{"compound": "cubic BN (F-43m) with Be on 6.25% of the B sites (5.3×10²¹ cm⁻³)", "system": "periodic array of neutral dopants, at the undoped r2SCAN lattice", "method": "r²SCAN", "remark": "the same calculation in HSE06 missed its lab check", "Δm*_opt/m*_opt due to SOC (undoped host, rigid bands, same p) [%]": 0.0}
{"compound": "Si3Ge (P-4m2) with Tl on 3.12% of the Ge sites (3.8×10²⁰ cm⁻³)", "system": "ordered alloy, periodic array of neutral dopants, at the undoped r2SCAN lattice", "method": "r²SCAN", "remark": "the same calculation in HSE06 missed its lab check", "Δm*_opt/m*_opt due to SOC (undoped host, rigid bands, same p) [%]": 8}
{"compound": "MgZnO2 (Pmc21) with 6.25% of the Mg sites occupied by Zr (1.3×10²¹ cm⁻³)", "system": "ordered alloy supercell, periodic charge-neutral doping, pristine r2SCAN lattice constants", "method": "r²SCAN", "remark": "the same calculation in HSE06 missed its lab check", "optical effective mass change with SOC relative to the value without SOC (undoped host, rigid bands, equal electron count) [%]": 0.0}
{"compound": "Sb-doped Si3Ge (P-4m2, 0.521% of Si sites substituted, 1.9×10²⁰ cm⁻³)", "system": "ordered alloy host, neutral periodic dopants, site surrounded by 2 Si and 2 Ge, undoped r2SCAN lattice kept, Wyckoff site symmetry mm2", "method": "r²SCAN", "remark": "the same calculation in HSE06 missed its lab check; another form is close in energy, and other methods may prefer it", "optical effective mass change with SOC relative to the value without SOC (undoped host, rigid bands, equal electron count) [%]": 0.0}
{"compound": "Si (Fd-3m) with Be on 1.56% of the Si sites (7.7×10²⁰ cm⁻³)", "system": "periodic array of neutral dopants, at the undoped r2SCAN lattice", "method": "r²SCAN", "remark": "the same calculation in HSE06 missed its lab check", "Δm*_opt/m*_opt due to SOC (undoped host, rigid bands, same p) [%]": 1}
{"compound": "2H-MoS2 (space group P63/mmc) doped with 2.3×10²¹ cm⁻³ titanium occupying 12.5% of the molybdenum sites", "system": "regular array of neutral impurities in a bulk layered crystal clamped at its undoped r2SCAN+rVV10 lattice", "method": "r2SCAN on r2SCAN+rVV10 geometries", "remark": "the same calculation in HSE06 missed its lab check", "Δm*_opt/m*_opt due to SOC (undoped host, rigid bands, same p) [%]": 3}
{"compound": "GaAlAs2 (P-4m2) at a substitutional S doping level of 1.4×10²¹/cm³ (6.25% of As positions)", "system": "ordered alloy supercell, periodic charge-neutral doping, pristine r2SCAN lattice constants", "method": "r²SCAN", "remark": "the same calculation in HSE06 missed its lab check", "optical effective mass change with SOC relative to the value without SOC (undoped host, rigid bands, equal electron count) [%]": 0.0}